At the r2SCAN+rVV10 level, fluorite-type PrH$_{2}$(111) deposited on chalcopyrite CaGeN$_{2}$(110) shows a shortest nearest-neighbour distance across the interface of 2.27 Å and a dipole-induced potential shift at the interface of -0.441 eV.

According to r2SCAN+rVV10, fcc Al(111) deposited on SiO$_{2}$(101) [I$\bar{4}$2d], coincidence cell 2 has a shortest nearest-neighbour distance across the interface of 1.83 Å.

At the r2SCAN+rVV10 level, cubic LaPb$_{3}$(100) deposited on cubic C(100) shows a shortest nearest-neighbour distance across the interface of 2.56 Å and a dipole-induced potential shift at the interface of -2.53 eV.

According to r2SCAN+rVV10, hexagonal Mg(0001) deposited on tetragonal BaWO$_{4}$(001) has a shortest nearest-neighbour distance across the interface of 2.14 Å and a dipole-induced potential shift at the interface of 1.23 eV.

At the r2SCAN+rVV10 level, tetragonal TiAl(001) deposited on tetragonal CdSiAs$_{2}$(110) shows a shortest nearest-neighbour distance across the interface of 2.49 Å and a dipole-induced potential shift at the interface of 0.152 eV.

According to r2SCAN+rVV10, I4/mcm Fe2B(101) on R-3m MgCN2(01-12) has a shortest nearest-neighbour distance across the interface of 2.06 Å and a dipole-induced potential shift at the interface of 1.21 eV.

At the r2SCAN+rVV10 level, cubic Ir(100) deposited on tetragonal Sr$_{2}$TiO$_{4}$(001) shows a shortest nearest-neighbour distance across the interface of 2.21 Å and a dipole-induced potential shift at the interface of 3.97 eV.

At the r2SCAN+rVV10 level, tetragonal Mo$_{5}$Si$_{3}$(100) deposited on cubic CaSe(100) shows a shortest nearest-neighbour distance across the interface of 2.58 Å and a dipole-induced potential shift at the interface of 1.29 eV.

According to r2SCAN+rVV10, hexagonal TaS$_{2}$(0001) deposited on cubic BaSnO$_{3}$(100) has a shortest nearest-neighbour distance across the interface of 2.79 Å and a dipole-induced potential shift at the interface of 0.0941 eV.

According to r2SCAN+rVV10, bcc Nb(100) deposited on tetragonal CaMoO$_{4}$(001) has a shortest nearest-neighbour distance across the interface of 2.05 Å and a dipole-induced potential shift at the interface of -0.363 eV.

According to r2SCAN+rVV10, fcc Al(100) deposited on monoclinic ZrSe$_{3}$(001) has a shortest nearest-neighbour distance across the interface of 2.58 Å and a dipole-induced potential shift at the interface of -0.620 eV.

At the r2SCAN+rVV10 level, tetragonal HfSiS(001) deposited on rhombohedral GeTe(11$\bar{2}$0) shows a shortest nearest-neighbour distance across the interface of 3.12 Å and a dipole-induced potential shift at the interface of 0.117 eV.

At the r2SCAN+rVV10 level, Fm-3m Al(111) on Fm-3m HfO2(111) shows a shortest nearest-neighbour distance across the interface of 1.90 Å and a dipole-induced potential shift at the interface of 0.313 eV.

At the r2SCAN+rVV10 level, cubic LaB$_{6}$(111) deposited on trigonal BaMg$_{2}$As$_{2}$(0001) shows a shortest nearest-neighbour distance across the interface of 2.36 Å and a dipole-induced potential shift at the interface of 0.590 eV.

At the r2SCAN+rVV10 level, hexagonal MnBi(10$\bar{1}$0) deposited on cubic RbI(110) shows a shortest nearest-neighbour distance across the interface of 2.94 Å and a dipole-induced potential shift at the interface of 1.60 eV.

At the r2SCAN+rVV10 level, cubic TiN(100) deposited on tetragonal K$_{2}$UO$_{4}$(001) shows a shortest nearest-neighbour distance across the interface of 1.89 Å and a dipole-induced potential shift at the interface of 0.758 eV.

According to r2SCAN+rVV10, tetragonal VNi$_{3}$(101) deposited on cubic CdSe(110) has a shortest nearest-neighbour distance across the interface of 2.46 Å and a dipole-induced potential shift at the interface of 0.347 eV.

According to r2SCAN+rVV10, bcc Ta(110) deposited on double perovskite Ca$_{3}$WO$_{6}$(10$\bar{1}$) has a shortest nearest-neighbour distance across the interface of 2.14 Å and a dipole-induced potential shift at the interface of 1.99 eV.

According to r2SCAN+rVV10, hexagonal CrSb(0001) deposited on orthorhombic BaCu$_{2}$Se$_{2}$(101), coincidence cell 2 has a shortest nearest-neighbour distance across the interface of 2.51 Å and a dipole-induced potential shift at the interface of -0.568 eV.

At the r2SCAN+rVV10 level, hexagonal NbSe$_{2}$(0001) deposited on rhombohedral La$_{2}$GeI$_{2}$(0001) shows a shortest nearest-neighbour distance across the interface of 3.69 Å and a dipole-induced potential shift at the interface of 0.780 eV.

At the r2SCAN+rVV10 level, trigonal BiPO$_{4}$(10$\bar{1}$0) deposited on scheelite-type ZrGeO$_{4}$(112) shows a shortest nearest-neighbour distance across the interface of 2.11 Å.

According to r2SCAN+rVV10, orthorhombic K$_{2}$PtS$_{2}$(013) deposited on trigonal GeO$_{2}$(10$\bar{1}$0) has a shortest nearest-neighbour distance across the interface of 1.66 Å and a dipole-induced potential shift at the interface of -1.81 eV.

At the r2SCAN+rVV10 level, P63/mmc Sr(10-11) on C2/c Li3TaO4(010) shows a shortest nearest-neighbour distance across the interface of 2.52 Å and a dipole-induced potential shift at the interface of 0.824 eV.

According to r2SCAN+rVV10, Fm-3m Ag(100) on C2/m Sc2Si2O7(010), fit 4 has a shortest nearest-neighbour distance across the interface of 2.42 Å and a dipole-induced potential shift at the interface of 0.897 eV.

At the r2SCAN+rVV10 level, P63/mmc TiSe(10-10) on Fm-3m NaF(100) shows a shortest nearest-neighbour distance across the interface of 3.15 Å and a dipole-induced potential shift at the interface of 0.300 eV.

At the r2SCAN+rVV10 level, L10 MnPt(110) deposited on cubic ZnS(110) shows a shortest nearest-neighbour distance across the interface of 2.35 Å and a dipole-induced potential shift at the interface of -0.0386 eV.

According to r2SCAN+rVV10, hexagonal Co(0001) deposited on hexagonal CdS(0001)B, coincidence cell 2 has a shortest nearest-neighbour distance across the interface of 2.25 Å and a dipole-induced potential shift at the interface of -0.0840 eV.

At the r2SCAN+rVV10 level, orthorhombic TiSi(210) deposited on monoclinic TaON(100) shows a shortest nearest-neighbour distance across the interface of 1.90 Å and a dipole-induced potential shift at the interface of -0.602 eV.

According to r2SCAN+rVV10, Cmcm ZrSi2(021) on Pm-3m CsAu(110) has a shortest nearest-neighbour distance across the interface of 2.39 Å and a dipole-induced potential shift at the interface of 2.65 eV.

At the r2SCAN+rVV10 level, hexagonal NbAu$_{2}$(10$\bar{1}$0) deposited on orthorhombic BaSiO$_{3}$(001) shows a shortest nearest-neighbour distance across the interface of 2.18 Å and a dipole-induced potential shift at the interface of 3.79 eV.

At the r2SCAN+rVV10 level, α-Pt$_{2}$Si(112) deposited on tetragonal ZnGeAs$_{2}$(110) shows a shortest nearest-neighbour distance across the interface of 2.45 Å and a dipole-induced potential shift at the interface of 0.752 eV.

At the r2SCAN+rVV10 level, monoclinic NbSe$_{3}$(001) deposited on cubic CsF(110) shows a shortest nearest-neighbour distance across the interface of 2.55 Å and a dipole-induced potential shift at the interface of 0.743 eV.